Calculated properties

PBEsol gives Sc2Hf2Pd9Pt3 (C2/m) a volume of 15.4 Å³ per atom.